Compound  Case  Method  Remark  C_Q(¹⁷O) [MHz]  Electric-field-gradient (EFG) asymmetry η
amorphous InGaZnO4  O atom (bonded to 3 In; 3.83 Å from the defect) at interstitial H (charge -1; as H on metal; nearest metals Ga at 1.8 Å, In at 2.0 Å, Zn at 2.3 Å, Ga at 2.9 Å and In at 3.2 Å)  r2SCAN  such values missed their lab check; a learned potential made the glass; usually not the lowest form at this charge; includes a lasting rearrangement of the glass  4.71  0.26